(321)-oriented Ru6MgSc4As6 surface (Im-3m); r²SCAN; surface energy γ: 1.6 J m⁻²
(201)-oriented Cu2Ba3LiSe3F3 surface (Pmmn); r²SCAN; surface energy γ: 0.5 J m⁻²